Relaxed structures from a DFT study of these cases:
- a layer of atomic N on the Ni/Si-terminated NiSi(010) surface; axes b < a < c, 10.4 N atoms/nm²
- subsurface interstitial N under the Ni/Si-terminated NiSi(010) surface; axes b < a < c
- inward diffusion of N at the Ni/Si-terminated NiSi(010) surface; axes b < a < c
- outward diffusion of N at the Ni/Si-terminated NiSi(010) surface; axes b < a < c
- the transition state for diffusion of N into the Ni/Si-terminated NiSi(010) surface; axes b < a < c

They can include metastable forms, forms that only their symmetry keeps from distorting, and reference structures, such as a clean host or a free molecule. Many lattices were held, and may come from another functional. Learned potentials proposed many of the starting structures, and made any amorphous part.

A slab (6 N, 28 Ni and 28 Si atoms), relaxed in rev-vdW-DF2 with the first 16 atoms held:
62
Lattice="7.6088 0 0 -0.6272 7.5829 0 0 0 23.6" pbc="T T F"
Ni 6.301 1.15 5.5
Ni 0.941 2.583 5.5
Si 3.208 2.787 5.5
Si 6.317 3.427 5.5
Ni 2.183 4.942 5.5
Ni 4.431 6.374 5.5
Si 6.699 6.578 5.5
Si 2.199 7.218 5.5
Si 4.782 0.365 7.181
Si 0.283 1.005 7.181
Ni 2.55 1.209 7.181
Ni 4.799 2.641 7.181
Si 0.664 4.156 7.181
Si 3.774 4.796 7.181
Ni 6.041 5 7.181
Ni 0.681 6.433 7.181
Si 3.196 2.796 8.835
Si 6.328 3.412 8.831
Si 6.687 6.587 8.835
Si 2.21 7.203 8.831
Ni 6.291 1.138 8.88
Ni 0.932 2.57 8.87
Ni 2.173 4.93 8.88
Ni 4.423 6.362 8.87
Si 4.752 0.359 10.533
Si 0.294 0.981 10.53
Ni 2.556 1.208 10.503
Ni 4.8 2.646 10.51
Si 0.634 4.151 10.533
Si 3.784 4.773 10.53
Ni 6.047 4.999 10.504
Ni 0.682 6.437 10.509
Ni 6.289 1.146 12.163
Ni 0.93 2.576 12.184
Si 3.196 2.745 12.215
Si 6.303 3.442 12.229
Ni 2.171 4.937 12.162
Ni 4.422 6.367 12.183
Si 6.687 6.537 12.216
Si 2.185 7.233 12.229
Si 0.237 0.95 13.822
Ni 4.798 2.656 13.813
Si 3.728 4.741 13.821
Ni 0.68 6.448 13.815
Si 4.767 0.362 13.854
Ni 2.57 1.205 13.903
Si 0.649 4.153 13.854
Ni 6.061 4.997 13.902
Ni 0.962 2.527 15.341
Ni 4.454 6.318 15.339
Ni 6.396 1.058 15.656
Ni 2.28 4.853 15.654
Si 3.339 2.863 15.777
Si 6.829 6.653 15.778
N 5.016 2.524 15.886
N 0.898 6.316 15.889
N 2.511 1.404 16.066
Si 6.34 3.554 16.139
N 6.003 5.192 16.066
Si 2.22 7.348 16.139
N -0.194 2.399 16.778
N 3.299 6.196 16.775

A slab (6 N, 28 Ni and 28 Si atoms), relaxed in rev-vdW-DF2 with the first 16 atoms held:
62
Lattice="7.6088 0 0 -0.6272 7.5829 0 0 0 23.6" pbc="T T F"
Ni 6.301 1.15 5.5
Ni 0.941 2.583 5.5
Si 3.208 2.787 5.5
Si 6.317 3.427 5.5
Ni 2.183 4.942 5.5
Ni 4.431 6.374 5.5
Si 6.699 6.578 5.5
Si 2.199 7.218 5.5
Si 4.782 0.365 7.181
Si 0.283 1.005 7.181
Ni 2.55 1.209 7.181
Ni 4.799 2.641 7.181
Si 0.664 4.156 7.181
Si 3.774 4.796 7.181
Ni 6.041 5 7.181
Ni 0.681 6.433 7.181
Si 3.195 2.792 8.834
Si 6.324 3.412 8.833
Si 6.695 6.584 8.846
Si 2.2 7.201 8.838
Ni 6.291 1.139 8.868
Ni 0.929 2.571 8.874
Ni 2.168 4.929 8.882
Ni 4.424 6.365 8.874
Si 4.757 0.375 10.526
Si 0.276 0.981 10.534
Ni 2.549 1.21 10.506
Ni 4.798 2.647 10.516
Si 0.628 4.152 10.537
Si 3.783 4.765 10.52
Ni 6.047 4.996 10.506
Ni 0.679 6.438 10.545
Ni 2.174 4.938 12.15
Ni 4.433 6.373 12.147
Ni 6.284 1.137 12.195
Ni 0.915 2.565 12.187
Si 3.196 2.75 12.215
Si 6.281 3.412 12.235
Si 6.702 6.569 12.234
Si 2.194 7.226 12.228
Ni 2.563 1.219 13.845
Si 0.637 4.17 13.81
Si 3.769 4.753 13.767
Ni 6.074 4.998 13.843
Si 4.756 0.333 13.852
Si 0.251 0.954 13.898
Ni 4.739 2.673 13.912
Ni 0.716 6.47 13.86
Ni 6.256 1.114 15.428
Ni 4.457 6.277 15.365
Ni 2.157 4.946 15.456
Ni 0.915 2.693 15.574
N 2.425 1.396 15.815
Si 6.458 3.579 15.82
N 6.031 5.242 15.921
Si 3.446 2.728 16.066
Si 6.673 6.814 16.092
N 5.124 2.554 16.191
N 2.912 6.434 16.207
Si 1.518 7.373 16.278
N 2.152 3.674 16.729
N 0.225 7.047 17.258

A slab (6 N, 28 Ni and 28 Si atoms), relaxed in rev-vdW-DF2 with the first 16 atoms held:
62
Lattice="7.6088 0 0 -0.6272 7.5829 0 0 0 23.6" pbc="T T F"
Ni 6.301 1.15 5.5
Ni 0.941 2.583 5.5
Si 3.208 2.787 5.5
Si 6.317 3.427 5.5
Ni 2.183 4.942 5.5
Ni 4.431 6.374 5.5
Si 6.699 6.578 5.5
Si 2.199 7.218 5.5
Si 4.782 0.365 7.181
Si 0.283 1.005 7.181
Ni 2.55 1.209 7.181
Ni 4.799 2.641 7.181
Si 0.664 4.156 7.181
Si 3.774 4.796 7.181
Ni 6.041 5 7.181
Ni 0.681 6.433 7.181
Si 3.195 2.786 8.844
Si 6.325 3.411 8.83
Si 6.684 6.583 8.834
Si 2.204 7.211 8.846
Ni 6.292 1.135 8.875
Ni 0.931 2.569 8.869
Ni 2.172 4.929 8.881
Ni 4.42 6.367 8.86
Si 0.279 0.995 10.544
Ni 2.549 1.209 10.539
Ni 4.807 2.639 10.517
Si 0.639 4.148 10.54
Si 3.788 4.792 10.526
Ni 6.038 5 10.503
Ni 0.671 6.426 10.516
Si 4.763 0.34 10.556
Ni 6.289 1.111 12.176
Ni 0.916 2.603 12.19
Si 3.219 2.77 12.2
Si 6.324 3.398 12.21
Ni 2.204 4.921 12.181
Si 6.645 6.577 12.186
Si 2.175 7.212 12.202
Ni 4.372 6.374 12.293
Ni 0.634 6.473 13.748
Ni 2.437 1.29 13.751
Ni 4.821 2.491 13.828
Si 3.882 4.652 13.763
Ni 6.124 4.975 13.814
Si 0.204 1.004 13.911
Si 0.715 4.212 13.876
Si 4.536 0.195 14.055
Ni 6.228 0.923 15.496
Ni 0.94 2.656 15.458
N 3.365 4.535 15.459
N 3.069 7.162 15.544
Si 6.58 3.55 15.79
Ni 1.839 5.519 15.778
Si 6.876 6.691 15.765
Si 3.648 2.882 15.862
Ni 4.536 6.106 15.855
N 6.135 5.175 16.047
Si 2.339 0.488 16.077
N 5.282 2.487 16.138
N 0.718 6.816 16.649
N 2.419 2.06 16.686

A slab (6 N, 28 Ni and 28 Si atoms), relaxed in rev-vdW-DF2 with the first 16 atoms held:
62
Lattice="7.6088 0 0 -0.6272 7.5829 0 0 0 23.6" pbc="T T F"
Ni 6.301 1.15 5.5
Ni 0.941 2.583 5.5
Si 3.208 2.787 5.5
Si 6.317 3.427 5.5
Ni 2.183 4.942 5.5
Ni 4.431 6.374 5.5
Si 6.699 6.578 5.5
Si 2.199 7.218 5.5
Si 4.782 0.365 7.181
Si 0.283 1.005 7.181
Ni 2.55 1.209 7.181
Ni 4.799 2.641 7.181
Si 0.664 4.156 7.181
Si 3.774 4.796 7.181
Ni 6.041 5 7.181
Ni 0.681 6.433 7.181
Si 3.194 2.786 8.844
Si 6.323 3.417 8.838
Si 6.681 6.586 8.831
Si 2.204 7.216 8.847
Ni 6.29 1.14 8.867
Ni 0.93 2.57 8.874
Ni 2.174 4.934 8.866
Ni 4.419 6.366 8.868
Si 4.768 0.353 10.542
Si 0.269 0.986 10.546
Ni 4.804 2.64 10.517
Si 0.657 4.157 10.531
Si 3.772 4.786 10.534
Ni 6.041 5.008 10.517
Ni 0.673 6.428 10.505
Ni 2.549 1.206 10.552
Ni 6.284 1.115 12.226
Ni 0.917 2.583 12.173
Si 3.209 2.813 12.2
Si 6.348 3.407 12.176
Ni 2.196 4.919 12.23
Ni 4.396 6.362 12.237
Si 6.681 6.594 12.206
Si 2.157 7.175 12.195
Ni 2.441 1.234 13.69
Si 4.618 0.384 13.799
Ni 4.839 2.647 13.766
Ni 6.107 4.99 13.771
Ni 0.649 6.456 13.827
Si 0.673 4.143 13.853
Si 3.848 4.756 13.872
Si 0.183 0.98 13.966
Ni 0.979 2.575 15.46
N 3.811 7.504 15.51
N 3.419 4.658 15.633
Ni 6.248 0.798 15.676
Si 2.782 0.348 15.841
Si 6.7 3.671 15.808
Ni 1.526 5 15.792
Si 3.801 2.977 15.87
Ni 4.803 6.015 15.887
Si -0.493 6.669 15.953
N 5.435 2.555 16.081
N 2.568 1.953 16.4
N 6.377 5.193 16.514
N 1.147 6.735 16.498

A slab (6 N, 28 Ni and 28 Si atoms), relaxed in rev-vdW-DF2 with the first 16 atoms held:
62
Lattice="7.6088 0 0 -0.6272 7.5829 0 0 0 23.6" pbc="T T F"
Ni 6.301 1.15 5.5
Ni 0.941 2.583 5.5
Si 3.208 2.787 5.5
Si 6.317 3.427 5.5
Ni 2.183 4.942 5.5
Ni 4.431 6.374 5.5
Si 6.699 6.578 5.5
Si 2.199 7.218 5.5
Si 4.782 0.365 7.181
Si 0.283 1.005 7.181
Ni 2.55 1.209 7.181
Ni 4.799 2.641 7.181
Si 0.664 4.156 7.181
Si 3.774 4.796 7.181
Ni 6.041 5 7.181
Ni 0.681 6.433 7.181
Si 3.197 2.792 8.833
Si 6.321 3.415 8.842
Si 2.2 7.2 8.833
Ni 6.292 1.137 8.873
Ni 0.931 2.574 8.863
Ni 2.172 4.929 8.866
Ni 4.422 6.363 8.88
Si 6.696 6.579 8.85
Si 4.748 0.369 10.531
Si 0.285 0.995 10.532
Ni 2.545 1.208 10.5
Ni 4.792 2.642 10.517
Si 0.657 4.15 10.539
Si 3.762 4.758 10.537
Ni 6.049 4.999 10.525
Ni 0.693 6.436 10.541
Ni 4.419 6.358 12.138
Ni 6.293 1.13 12.172
Ni 0.915 2.576 12.239
Si 3.168 2.735 12.204
Si 6.331 3.413 12.192
Ni 2.165 4.928 12.22
Si 6.704 6.613 12.204
Si 2.186 7.233 12.245
Ni 4.809 2.627 13.723
Ni 6.039 5.037 13.746
Si 3.771 4.732 13.821
Si 4.742 0.258 13.854
Si 0.259 1.025 13.903
Ni 2.597 1.18 13.919
Si 0.632 4.196 13.859
Ni 0.671 6.49 13.9
Ni 6.138 1.146 15.384
Ni 4.439 6.225 15.486
N 0.597 3.662 15.583
Ni 2.261 4.858 15.574
Si 3.699 3.044 15.766
Si 6.5 3.977 15.815
Si 6.796 6.921 15.82
N 2.678 1.719 16.03
Si 2.425 0.03 16.139
Ni 0.752 1.86 16.077
N 5.373 2.732 16.143
N 6.03 5.497 16.352
N 2.896 6.386 16.412
N 0.895 0.098 16.897

A slab (6 N, 28 Ni and 28 Si atoms), relaxed in rev-vdW-DF2 with the first 16 atoms held:
62
Lattice="7.6088 0 0 -0.6272 7.5829 0 0 0 23.6" pbc="T T F"
Ni 6.301 1.15 5.5
Ni 0.941 2.583 5.5
Si 3.208 2.787 5.5
Si 6.317 3.427 5.5
Ni 2.183 4.942 5.5
Ni 4.431 6.374 5.5
Si 6.699 6.578 5.5
Si 2.199 7.218 5.5
Si 4.782 0.365 7.181
Si 0.283 1.005 7.181
Ni 2.55 1.209 7.181
Ni 4.799 2.641 7.181
Si 0.664 4.156 7.181
Si 3.774 4.796 7.181
Ni 6.041 5 7.181
Ni 0.681 6.433 7.181
Si 3.19 2.787 8.836
Si 6.322 3.424 8.845
Si 6.681 6.579 8.836
Si 2.204 7.215 8.845
Ni 6.294 1.14 8.867
Ni 0.929 2.571 8.873
Ni 2.176 4.932 8.867
Ni 4.419 6.363 8.873
Si 4.76 0.362 10.528
Si 0.279 0.981 10.537
Ni 2.553 1.213 10.547
Ni 4.799 2.638 10.5
Si 0.642 4.153 10.528
Si 3.77 4.773 10.537
Ni 6.044 5.004 10.547
Ni 0.681 6.429 10.5
Ni 6.289 1.122 12.199
Ni 0.914 2.582 12.193
Si 3.224 2.802 12.223
Si 6.298 3.385 12.196
Ni 2.171 4.913 12.199
Ni 4.405 6.373 12.193
Si 6.715 6.593 12.223
Si 2.18 7.177 12.196
Ni 2.531 1.219 13.722
Ni 6.021 5.01 13.722
Si 4.717 0.362 13.828
Si 0.599 4.154 13.828
Si 0.254 0.976 13.872
Ni 4.818 2.672 13.856
Si 3.745 4.767 13.872
Ni 0.7 6.464 13.856
Ni 6.308 1.052 15.548
N 0.594 3.616 15.538
Ni 2.189 4.844 15.548
N 4.085 7.407 15.538
Si 3.052 0.27 15.834
Si 6.543 4.061 15.834
Ni 0.947 1.756 15.887
Ni 4.437 5.547 15.888
Si 3.717 3.143 16.039
Si -0.401 6.934 16.039
N 5.432 2.753 16.054
N 1.314 6.545 16.054
N 2.764 1.792 16.553
N 6.254 5.583 16.553

A slab (6 N, 28 Ni and 28 Si atoms), relaxed in rev-vdW-DF2 with the first 16 atoms held:
62
Lattice="7.6088 0 0 -0.6272 7.5829 0 0 0 23.6" pbc="T T F"
Ni 6.301 1.15 5.5
Ni 0.941 2.583 5.5
Si 3.208 2.787 5.5
Si 6.317 3.427 5.5
Ni 2.183 4.942 5.5
Ni 4.431 6.374 5.5
Si 6.699 6.578 5.5
Si 2.199 7.218 5.5
Si 4.782 0.365 7.181
Si 0.283 1.005 7.181
Ni 2.55 1.209 7.181
Ni 4.799 2.641 7.181
Si 0.664 4.156 7.181
Si 3.774 4.796 7.181
Ni 6.041 5 7.181
Ni 0.681 6.433 7.181
Si 3.2 2.791 8.846
Si 6.318 3.414 8.844
Si 6.682 6.584 8.83
Si 2.205 7.204 8.834
Ni 6.288 1.139 8.869
Ni 0.929 2.571 8.881
Ni 2.177 4.93 8.86
Ni 4.417 6.364 8.875
Si 4.773 0.36 10.545
Si 0.277 0.979 10.54
Ni 2.544 1.198 10.516
Ni 4.799 2.64 10.539
Si 0.659 4.17 10.526
Ni 6.038 5.009 10.517
Ni 0.681 6.429 10.503
Si 3.75 4.775 10.556
Ni 6.323 1.128 12.19
Ni 0.918 2.603 12.183
Si 3.203 2.762 12.202
Si 6.299 3.436 12.2
Ni 4.393 6.359 12.176
Si 6.669 6.582 12.21
Si 2.202 7.165 12.186
Ni 2.187 4.883 12.293
Ni 2.595 1.166 13.749
Ni 4.889 2.533 13.749
Si 0.51 4.253 13.765
Ni 5.888 5.01 13.828
Ni 0.648 6.515 13.815
Si 4.789 0.285 13.913
Si 0.335 1.061 13.877
Si 3.625 4.535 14.054
Ni 6.375 1.158 15.459
N 0.434 3.73 15.462
N 3.077 3.655 15.544
Ni 4.207 6.281 15.498
Ni 1.54 2.289 15.776
Si 6.796 6.851 15.792
Si 2.294 7.404 15.767
Si 6.372 3.875 15.864
Ni 1.901 5.025 15.862
N 0.843 6.542 16.05
Si 4.094 2.373 16.07
N 5.843 5.471 16.142
N 2.925 1.28 16.645
N 5.653 2.582 16.684

A slab (6 N, 28 Ni and 28 Si atoms), relaxed in rev-vdW-DF2 with the first 16 atoms held:
62
Lattice="7.6088 0 0 -0.6272 7.5829 0 0 0 23.6" pbc="T T F"
Ni 6.301 1.15 5.5
Ni 0.941 2.583 5.5
Si 3.208 2.787 5.5
Si 6.317 3.427 5.5
Ni 2.183 4.942 5.5
Ni 4.431 6.374 5.5
Si 6.699 6.578 5.5
Si 2.199 7.218 5.5
Si 4.782 0.365 7.181
Si 0.283 1.005 7.181
Ni 2.55 1.209 7.181
Ni 4.799 2.641 7.181
Si 0.664 4.156 7.181
Si 3.774 4.796 7.181
Ni 6.041 5 7.181
Ni 0.681 6.433 7.181
Si 3.205 2.791 8.847
Si 6.317 3.412 8.844
Si 6.688 6.583 8.838
Si 2.207 7.202 8.832
Ni 6.288 1.138 8.874
Ni 0.933 2.574 8.866
Ni 2.176 4.928 8.868
Ni 4.421 6.363 8.867
Si 4.765 0.348 10.546
Si 0.283 0.999 10.531
Ni 2.545 1.2 10.506
Si 0.654 4.153 10.535
Si 3.764 4.78 10.543
Ni 6.039 5.004 10.518
Ni 0.688 6.433 10.517
Ni 4.795 2.639 10.552
Ni 6.301 1.127 12.172
Ni 0.916 2.594 12.233
Si 3.168 2.74 12.196
Si 6.343 3.429 12.199
Ni 2.174 4.904 12.238
Ni 4.397 6.354 12.227
Si 6.674 6.608 12.173
Si 2.217 7.201 12.205
Ni 4.833 2.535 13.692
Si 0.266 1.008 13.849
Ni 2.575 1.176 13.827
Si 3.806 4.635 13.8
Ni 6.043 5.041 13.766
Ni 0.663 6.496 13.768
Si 0.619 4.227 13.877
Si 4.764 0.262 13.968
Ni 6.289 1.186 15.463
N 3.357 4.419 15.511
N 0.551 3.793 15.638
Ni 4.084 6.292 15.679
Ni 1.049 1.934 15.782
Si 3.918 2.802 15.84
Si 6.912 6.976 15.803
Si 6.454 4.034 15.868
Ni 1.791 5.283 15.889
Si 2.882 0.059 15.956
N 5.901 5.628 16.086
N 5.536 2.719 16.396
N 2.807 1.702 16.497
N 0.844 6.788 16.517

A slab (6 N, 28 Ni and 28 Si atoms), relaxed in rev-vdW-DF2 with the first 16 atoms held:
62
Lattice="7.6088 0 0 -0.6272 7.5829 0 0 0 23.6" pbc="T T F"
Ni 6.301 1.15 5.5
Ni 0.941 2.583 5.5
Si 3.208 2.787 5.5
Si 6.317 3.427 5.5
Ni 2.183 4.942 5.5
Ni 4.431 6.374 5.5
Si 6.699 6.578 5.5
Si 2.199 7.218 5.5
Si 4.782 0.365 7.181
Si 0.283 1.005 7.181
Ni 2.55 1.209 7.181
Ni 4.799 2.641 7.181
Si 0.664 4.156 7.181
Si 3.774 4.796 7.181
Ni 6.041 5 7.181
Ni 0.681 6.433 7.181
Si 3.2 2.791 8.845
Si 6.32 3.408 8.83
Si 6.685 6.598 8.824
Si 2.209 7.216 8.836
Ni 6.289 1.139 8.883
Ni 0.935 2.577 8.877
Ni 2.175 4.933 8.87
Ni 4.411 6.361 8.875
Si 4.749 0.348 10.545
Si 0.312 0.994 10.534
Ni 2.57 1.212 10.529
Si 0.664 4.162 10.541
Ni 6.022 5.023 10.458
Ni 0.692 6.441 10.494
Ni 4.777 2.643 10.556
Si 3.742 4.759 10.571
Ni 6.285 1.111 12.12
Si 6.359 3.464 12.064
Ni 0.959 2.6 12.225
Ni 2.136 4.939 12.247
Ni 4.404 6.342 12.205
Si 6.708 6.56 12.176
Si 2.186 7.206 12.22
Si 3.266 2.773 12.314
Ni 2.492 1.119 13.813
N 4.161 3.207 13.839
Ni 6.069 5.174 13.85
Si 4.834 0.321 13.945
Si 0.101 0.876 13.888
Si 0.588 4.174 13.914
Ni 0.666 6.472 13.884
Si 3.63 4.961 13.973
Ni 6.076 2.714 14.114
Ni 0.845 2.396 15.331
Ni 6.205 0.993 15.731
Si 3.812 3.015 15.654
N 3.179 4.662 15.7
Ni 4.232 6.406 15.75
Si 2.96 0.019 15.874
N 2.638 1.754 15.874
Si 6.913 6.875 15.899
Ni 1.248 4.655 16.048
N 5.923 5.478 16.006
Si 6.673 3.912 16.157
N 0.971 6.578 16.236
N 5.416 2.697 16.276

A slab (6 N, 28 Ni and 28 Si atoms), relaxed in rev-vdW-DF2 with the first 16 atoms held:
62
Lattice="7.6088 0 0 -0.6272 7.5829 0 0 0 23.6" pbc="T T F"
Ni 6.301 1.15 5.5
Ni 0.941 2.583 5.5
Si 3.208 2.787 5.5
Si 6.317 3.427 5.5
Ni 2.183 4.942 5.5
Ni 4.431 6.374 5.5
Si 6.699 6.578 5.5
Si 2.199 7.218 5.5
Si 4.782 0.365 7.181
Si 0.283 1.005 7.181
Ni 2.55 1.209 7.181
Ni 4.799 2.641 7.181
Si 0.664 4.156 7.181
Si 3.774 4.796 7.181
Ni 6.041 5 7.181
Ni 0.681 6.433 7.181
Si 3.214 2.781 8.85
Si 6.31 3.413 8.835
Si 6.683 6.596 8.825
Si 2.211 7.199 8.836
Ni 6.282 1.142 8.863
Ni 0.929 2.567 8.86
Ni 2.183 4.922 8.925
Ni 4.427 6.368 8.861
Si 0.252 0.98 10.539
Ni 2.546 1.205 10.489
Si 0.576 4.132 10.504
Si 3.859 4.763 10.51
Ni 6.065 5.019 10.52
Ni 0.643 6.466 10.497
Si 4.786 0.354 10.556
Ni 4.831 2.636 10.553
Ni 2.163 4.937 11.887
Ni 6.277 1.144 12.231
Ni 0.904 2.551 12.165
Si 3.178 2.777 12.184
Ni 4.41 6.354 12.232
Si 2.226 7.256 12.188
Si 6.343 3.469 12.292
Si 6.668 6.547 12.252
Ni 4.732 2.689 13.811
N 1.912 4.981 13.796
Ni 0.696 6.507 13.783
Si 0.275 0.968 13.866
Ni 2.601 1.238 13.866
Si 4.767 0.293 13.971
Ni 6.086 4.98 13.965
Si 0.609 3.861 14.135
Si 3.6 4.761 14.239
Ni 6.323 1.11 15.513
Ni 0.985 2.231 15.646
Ni 4.267 6.384 15.743
Si 6.994 6.9 15.842
Si 3.863 2.919 16.036
N 3.254 4.541 16.034
N 5.971 5.525 16.034
Si 2.335 7.53 15.951
Si 6.713 3.953 16.245
N 2.716 1.651 16.276
N 5.535 2.678 16.341
Ni 1.281 4.548 16.339
N 0.985 6.511 16.354

A slab (6 N, 28 Ni and 28 Si atoms), relaxed in rev-vdW-DF2 with the first 16 atoms held:
62
Lattice="7.6088 0 0 -0.6272 7.5829 0 0 0 23.6" pbc="T T F"
Ni 6.301 1.15 5.5
Ni 0.941 2.583 5.5
Si 3.208 2.787 5.5
Si 6.317 3.427 5.5
Ni 2.183 4.942 5.5
Ni 4.431 6.374 5.5
Si 6.699 6.578 5.5
Si 2.199 7.218 5.5
Si 4.782 0.365 7.181
Si 0.283 1.005 7.181
Ni 2.55 1.209 7.181
Ni 4.799 2.641 7.181
Si 0.664 4.156 7.181
Si 3.774 4.796 7.181
Ni 6.041 5 7.181
Ni 0.681 6.433 7.181
Si 3.207 2.79 8.844
Si 6.328 3.412 8.837
Si 6.688 6.587 8.841
Si 2.199 7.204 8.831
Ni 6.294 1.146 8.866
Ni 0.934 2.569 8.863
Ni 2.174 4.922 8.871
Ni 4.417 6.366 8.889
Si 4.743 0.435 10.492
Si 0.276 0.998 10.544
Ni 2.529 1.222 10.5
Si 0.648 4.123 10.55
Si 3.764 4.746 10.534
Ni 6.064 4.984 10.499
Ni 0.692 6.424 10.51
Ni 4.808 2.667 10.566
Ni 4.408 6.41 11.949
Ni 6.321 1.121 12.226
Si 3.168 2.735 12.227
Si 6.339 3.45 12.249
Ni 2.156 4.895 12.217
Si 6.718 6.562 12.192
Si 2.18 7.222 12.21
Ni 0.914 2.553 12.264
Ni 4.81 2.573 13.75
Ni 0.701 6.493 13.845
Si 0.645 4.191 13.923
Ni 6.133 5.009 13.931
N 4.462 6.082 13.942
Si 4.839 0.241 13.995
Si 0.25 0.973 13.965
Ni 2.654 1.136 13.954
Si 3.612 4.582 13.951
Ni 0.903 2.637 15.543
Ni 6.279 1.037 15.607
N 3.252 4.355 15.684
Si 3.785 2.726 15.878
Ni 1.612 5.1 15.913
Si 6.795 6.743 15.855
Si 6.568 3.696 16.021
N 5.93 5.291 16.141
Ni 4.07 6.217 16.053
Si 2.176 7.516 16.117
N 2.515 1.642 16.205
N 5.375 2.528 16.431
N 0.746 6.651 16.535

A slab (6 N, 28 Ni and 28 Si atoms), relaxed in rev-vdW-DF2 with the first 16 atoms held:
62
Lattice="7.6088 0 0 -0.6272 7.5829 0 0 0 23.6" pbc="T T F"
Ni 6.301 1.15 5.5
Ni 0.941 2.583 5.5
Si 3.208 2.787 5.5
Si 6.317 3.427 5.5
Ni 2.183 4.942 5.5
Ni 4.431 6.374 5.5
Si 6.699 6.578 5.5
Si 2.199 7.218 5.5
Si 4.782 0.365 7.181
Si 0.283 1.005 7.181
Ni 2.55 1.209 7.181
Ni 4.799 2.641 7.181
Si 0.664 4.156 7.181
Si 3.774 4.796 7.181
Ni 6.041 5 7.181
Ni 0.681 6.433 7.181
Si 3.194 2.787 8.842
Si 6.326 3.42 8.834
Si 6.685 6.586 8.831
Si 2.204 7.208 8.843
Ni 6.292 1.137 8.872
Ni 0.929 2.572 8.88
Ni 2.174 4.931 8.874
Ni 4.419 6.364 8.863
Si 0.273 0.974 10.541
Ni 2.56 1.184 10.532
Ni 4.816 2.642 10.497
Si 0.631 4.184 10.521
Si 3.778 4.797 10.54
Ni 6.034 5.022 10.512
Ni 0.672 6.44 10.526
Si 4.759 0.333 10.552
Ni 0.937 2.596 12.059
Ni 6.26 1.128 12.178
Si 3.26 2.777 12.168
Si 6.322 3.429 12.202
Ni 2.177 4.917 12.222
Si 6.668 6.589 12.224
Si 2.165 7.189 12.238
Ni 4.392 6.357 12.288
Ni 2.562 1.24 13.765
Si 3.782 4.676 13.832
Ni 4.851 2.586 13.853
Ni 6.101 4.967 13.864
Ni 0.584 6.602 13.893
Si 4.669 0.29 14
Si 0.014 1.024 13.99
Si 0.699 4.223 13.975
N 1.035 2.454 14.151
N 3.143 4.473 15.498
Ni 6.127 1.136 15.65
Ni 3.926 6.376 15.74
Si 3.578 2.842 15.879
Ni 1.556 5.25 15.907
Si 6.683 6.915 15.92
Si 2.634 0.161 15.985
Si 6.43 3.898 16.033
N 5.75 5.49 16.008
Ni 0.756 2.828 16.103
N 5.226 2.687 16.254
N 2.435 1.792 16.542
N 0.668 6.77 16.507

A slab (6 N, 28 Ni and 28 Si atoms), relaxed in rev-vdW-DF2 with the first 16 atoms held:
62
Lattice="7.6088 0 0 -0.6272 7.5829 0 0 0 23.6" pbc="T T F"
Ni 6.301 1.15 5.5
Ni 0.941 2.583 5.5
Si 3.208 2.787 5.5
Si 6.317 3.427 5.5
Ni 2.183 4.942 5.5
Ni 4.431 6.374 5.5
Si 6.699 6.578 5.5
Si 2.199 7.218 5.5
Si 4.782 0.365 7.181
Si 0.283 1.005 7.181
Ni 2.55 1.209 7.181
Ni 4.799 2.641 7.181
Si 0.664 4.156 7.181
Si 3.774 4.796 7.181
Ni 6.041 5 7.181
Ni 0.681 6.433 7.181
Si 3.204 2.798 8.838
Si 6.316 3.411 8.848
Si 6.684 6.577 8.836
Si 2.212 7.204 8.82
Ni 6.29 1.14 8.879
Ni 0.921 2.572 8.876
Ni 2.177 4.924 8.872
Ni 4.423 6.368 8.869
Si 4.737 0.394 10.529
Ni 2.515 1.238 10.471
Si 3.798 4.781 10.52
Ni 0.714 6.415 10.474
Si 0.274 0.985 10.566
Ni 4.787 2.656 10.571
Si 0.67 4.132 10.568
Ni 6.056 4.976 10.55
Ni 4.352 6.415 12.147
Si 6.716 6.542 12.112
Ni 6.318 1.092 12.192
Si 3.117 2.712 12.217
Ni 2.254 4.916 12.186
Si 2.153 7.257 12.171
Ni 0.847 2.642 12.342
Si 6.288 3.404 12.263
Ni 4.702 2.248 13.722
N 5.622 3.985 13.84
Si 4.039 4.837 13.77
Ni 0.723 6.522 13.773
Ni 2.469 1.19 13.921
Si 0.153 1.028 14.031
Si 0.898 4.311 13.978
Si 4.523 0.108 14.085
Ni 5.868 6.632 14.175
N 3.308 4.474 15.344
Ni 0.726 2.744 15.513
Si 6.304 3.855 15.578
Ni 6.178 1.098 15.728
Si 3.678 2.809 15.715
Ni 1.738 5.251 15.882
Ni 4.034 6.375 15.918
Si 2.715 0.07 16.099
N 5.866 5.474 16.121
N 2.385 1.789 16.177
N 5.263 2.669 16.321
Si 6.774 6.897 16.311
N 0.805 6.683 16.705

A slab (6 N, 28 Ni and 28 Si atoms), relaxed in rev-vdW-DF2 with the first 16 atoms held:
62
Lattice="7.6088 0 0 -0.6272 7.5829 0 0 0 23.6" pbc="T T F"
Ni 6.301 1.15 5.5
Ni 0.941 2.583 5.5
Si 3.208 2.787 5.5
Si 6.317 3.427 5.5
Ni 2.183 4.942 5.5
Ni 4.431 6.374 5.5
Si 6.699 6.578 5.5
Si 2.199 7.218 5.5
Si 4.782 0.365 7.181
Si 0.283 1.005 7.181
Ni 2.55 1.209 7.181
Ni 4.799 2.641 7.181
Si 0.664 4.156 7.181
Si 3.774 4.796 7.181
Ni 6.041 5 7.181
Ni 0.681 6.433 7.181
Ni 0.942 2.561 8.841
Si 6.659 6.585 8.814
Si 2.204 7.204 8.84
Ni 6.271 1.146 8.882
Si 3.233 2.801 8.86
Si 6.297 3.414 8.852
Ni 2.188 4.921 8.899
Ni 4.413 6.361 8.88
Ni 0.615 6.443 10.396
Si 0.277 1.023 10.53
Ni 2.563 1.234 10.492
Si 0.64 4.093 10.513
Si 4.791 0.342 10.577
Ni 4.816 2.649 10.622
Si 3.775 4.8 10.578
Ni 6.047 4.992 10.558
Si 3.17 2.74 12.238
Ni 6.383 1.076 12.262
Ni 0.916 2.562 12.282
Si 6.368 3.46 12.277
Ni 2.156 4.844 12.268
Ni 4.363 6.381 12.333
Si 6.721 6.52 12.29
Si 2.297 7.512 12.335
N 0.972 6.379 12.398
Ni 4.864 2.514 13.736
Si 3.837 4.619 13.838
Ni 6.092 5.007 13.957
Si 4.764 0.245 14.099
Si 0.171 1.182 14.09
Ni 2.574 1.337 14.068
Si 0.619 4.136 14.057
Ni 0.61 6.653 14.253
N 3.293 4.395 15.524
Ni 6.175 1.137 15.68
Ni 0.866 2.668 15.734
Ni 4.052 6.268 15.811
Si 3.833 2.78 15.867
Ni 1.68 5.096 15.912
Si 6.64 6.884 16.026
Si 2.2 7.579 16.048
Si 6.539 3.762 16.131
N 5.875 5.367 16.109
N 2.546 1.708 16.259
N 0.724 6.687 16.282
N 5.344 2.636 16.622
